Task: estimate the DFT-r2SCAN result for Al₂CuAgS₄ in I4̄2m, No. 121.
Answer: max. thickness-shear k² 0.6 %, largest thin-film piezoelectric coefficient e_31,f 0.16 C m⁻² and maximum piezoelectric energy-harvesting figure of merit (FOM) 0.4 GPa

Q: What does HSE06+SOC give for AuMgO₂ in Cmmm, No. 65?
A: The undoped thermopower at room temperature with ∇T along a is 619 μV/K, the undoped thermopower at 600 K with ∇T along a is 332 μV/K, the undoped thermopower at 900 K with ∇T along a is 245 μV/K, the thermopower S (undoped, b direction, 300 K) is -250 μV/K, the thermopower S (undoped, b direction, 600 K) is -104 μV/K and the thermopower S (undoped, b direction, 900 K) is -57 μV/K.

Q: What does r²SCAN+SOC give for electron transport in V₂AgTlO₆ in C2/c, No. 15 (remark: The electrons are so heavy that they may hop rather than move in bands, which the calculation assumes)?
A: The Seebeck coefficient S at room temperature and doping concentration 1e+18 cm⁻³ is -782 μV/K, the Seebeck coefficient S at room temperature and doping concentration 1e+19 cm⁻³ is -584 μV/K, the Seebeck coefficient S at room temperature and doping concentration 1e+20 cm⁻³ is -385 μV/K and the Seebeck coefficient S at room temperature and doping concentration 1e+21 cm⁻³ is -184 μV/K.

Q: What does r²SCAN+U give for quadruple perovskite Fe₄Cu₃ErO₁₂?
A: The E_form is -1.62 eV per atom.